compound & system & functional & remark & result \\
\hline
unsupported (100) nanosheet comprising 6 cationic layers of orthorhombic Pca21-HfO$_{2}$ & top and bottom surfaces each with 2 adsorbed HCl per 25 Å² cell, polar direction c & HSE06 on r²SCAN+rVV10 geometries & not checked against measurements & surface formation energy (mean of both faces, relative to the crystal and free HCl at 0 K) 0.08 J/m^2; E$_{rel}$ w.r.t. monoclinic P21/c bulk and HCl(g) at 0 K 93.6 meV per cation; energy of the parent bulk crystal relative to the bulk monoclinic (P21/c) phase 72.4 meV per cation; adsorption energy per HCl relative to the bare film (negative if favorable) -1.139 eV \\
vacuum-separated Hf$_{0.5}$Zr$_{0.5}$O$_{2}$ (112) slab containing 8 cation planes and constructed from the tetragonal structure (space group P42/nmc) & indexed with a = 3.6 Å, b = 3.6 Å, c = 5.2 Å, Hf and Zr on alternating planes, each surface with 3 added O in peroxide form per 37 Å² & LDA on r²SCAN+rVV10 geometries & not checked against measurements; it may have no barrier to the lower form; only metastable & surface formation energy (mean of both faces, relative to the crystal and free O2 at 0 K) 1.76 J/m^2; E$_{rel}$ w.r.t. monoclinic P21/c bulk and O$_{2}$(g) at 0 K 589.5 meV per cation; absolute vacuum-level difference between the two surfaces 0.23 eV \\
unsupported (001) nanosheet comprising 6 cationic layers of orthorhombic Pca21-ZrO$_{2}$ & polarization along c, per 27 Å² cell: 3 H$_{2}$O on each side, 1 H⁺ removed from the positive side and added to the negative side & one-shot HSE06 on r²SCAN+rVV10 orbitals and geometries & not checked against measurements & surface formation energy (mean of both faces, relative to the crystal and free H2O at 0 K) -0.36 J/m^2; E$_{rel}$ w.r.t. monoclinic P21/c bulk and H$_{2}$O(g) at 0 K -38.8 meV per cation; energy of the parent bulk crystal relative to the bulk monoclinic (P21/c) phase 62.4 meV per cation \\